Simulation summary

Within r2SCAN+rVV10, Ba4NTe (C2/c, monoclinic) is found to have an average atomic basin volume of barium from Bader analysis of 49.1 Å³, an average atomic basin volume of nitrogen from Bader analysis of 23.0 Å³ and an average atomic basin volume of tellurium from Bader analysis of 55.0 Å³.

Within DFT-r2SCAN, AgAu2F8 (P21/c, monoclinic) is found to have an average atomic basin volume of silver from Bader analysis of 15.2 Å³, an average atomic basin volume of gold from Bader analysis of 16.9 Å³ and an average atomic basin volume of fluorine from Bader analysis of 13.7 Å³.

V5Se8 (C2/m, monoclinic) was studied in DFT-r2SCAN, where its average atomic basin volume of vanadium from Bader analysis equals 10.4 Å³ and its average atomic basin volume of selenium from Bader analysis equals 26.4 Å³.

Within DFT-r2SCAN, HfRu2Al10 (Cmcm, orthorhombic) is found to have an average atomic basin volume of hafnium from Bader analysis of 16.7 Å³, an average atomic basin volume of ruthenium from Bader analysis of 38.4 Å³ and an average atomic basin volume of aluminum from Bader analysis of 10.8 Å³.

Within r2SCAN+rVV10, C12H14Cl2O5S (P-1, triclinic) is found to have an average atomic basin volume of carbon from Bader analysis of 8.9 Å³, an average atomic basin volume of hydrogen from Bader analysis of 5.2 Å³, an average atomic basin volume of oxygen from Bader analysis of 16.4 Å³, an average atomic basin volume of sulfur from Bader analysis of 17.4 Å³ and an average atomic basin volume of chlorine from Bader analysis of 29.6 Å³.

Sr8Fe2Ru2O13 (C2/m, monoclinic) was studied in r2SCAN+U, where its average atomic basin volume of strontium from Bader analysis equals 16.5 Å³, its average atomic basin volume of iron from Bader analysis equals 8.7 Å³, its average atomic basin volume of ruthenium from Bader analysis equals 18.1 Å³ and its average atomic basin volume of oxygen from Bader analysis equals 14.1 Å³.

Within DFT-r2SCAN, Ca5Sn3Br (C2/m, monoclinic) is found to have an average atomic basin volume of calcium from Bader analysis of 16.0 Å³, an average atomic basin volume of tin from Bader analysis of 51.9 Å³ and an average atomic basin volume of bromine from Bader analysis of 32.6 Å³.

Within DFT-r2SCAN, Ca3Co4As4 (I-43m) is found to have an average atomic basin volume of calcium from Bader analysis of 13.7 Å³, an average atomic basin volume of cobalt from Bader analysis of 13.1 Å³ and an average atomic basin volume of arsenic from Bader analysis of 24.4 Å³.